formula & space group & case & method & remark & result \\
\hline
monoclinic-phase HfO$_2$(001) capacitor with Ti$_3$AlC(001) electrodes & - & added Cl atom (bonded to 1 Ti at 2.43 Å and 3 Hf at 2.43 to 2.95 Å; 2.2 Å into the monoclinic HfO2(001) from the electrode's outer plane) at Cl on O's site (2.2 Å into the monoclinic HfO2(001) from the electrode's outer plane) in a stack & r2SCAN & one small model of the interface; the stack's own moments are left out & Bader atomic charge Q$_B$(Cl) in the electronic ground state -0.95 e; number of screening electrons drawn onto the core-hole atom in states within roughly 1 eV of the Fermi energy 0.02 \\
adsorbate-free W (110) facet & - & Cl atom (in Cl3W; bonded to W, and to W of the surface; one of 2 alike) of the adsorbed product of the step WCl4* → WCl3* + Cl* (earlier: WCl5 dissociates at its bond to Cl), coverage 0.88 per nm² & r²SCAN on r²SCAN+rVV10 geometries & the product may have lower forms & Bader effective charge of chlorine in the ground state -0.60 e; atoms-in-molecules (AIM) charge on Cl with the core vacancy present and its charge counted -0.06 e; screening electrons gained by the adsorbate with the core hole (Bader count, which overstates charge transfer) 0.74; range (max − min) of Cl 2p3/2 shifts over like atoms in the initial-state approximation 0.33 eV \\
V & Im-3m & Cl migration by the interstitial mechanism, at the highest saddle for diffusion in three dimensions, Cl next to 8 V & r2SCAN & run without spin, though r2SCAN would give the crystal moments & Bader charge on Cl -1.20 e; Cl Bader volume 14.8 Å^3 \\
bare m-HfO$_2$($\bar{1}$11) surface & - & Cl atom (in Cl4Nb; bonded to Nb, and to Hf of the surface; one of 3 alike) of reacted NbCl5 (split into Cl4Nb (on Hf and O) and Cl (on Hf)), coverage 0.76 per nm² & r²SCAN on r²SCAN+rVV10 geometries & other products may be lower & Bader effective charge of chlorine in the ground state -0.65 e; atoms-in-molecules (AIM) charge on Cl with the core vacancy present and its charge counted 0.03 e; screening electrons gained by the adsorbate with the core hole (Bader count, which overstates charge transfer) 0.20; range (max − min) of Cl 2p3/2 shifts over like atoms in the initial-state approximation 0.09 eV \\